DFT results

Q: What does G0W0 from r2SCAN give for TmCoCl [P-3m1] (start: r²SCAN)?
A: The hot-electron lifetime at 2 eV (G0W0) is 4.9 fs, the G0W0 electron inelastic scattering length at 2 eV is 1.2 nm, the G0W0 quasiparticle lifetime of holes 2 eV below the Fermi level is 7.8 fs, the inelastic mean free path (IMFP) of 2 eV holes from G₀W₀ is 1.0 nm, the G0W0 electron inelastic scattering length at 5 eV is 0.6 nm and the G₀W₀ majority-to-minority electron IMFP ratio λ↑/λ↓ at 2 eV is 1.5.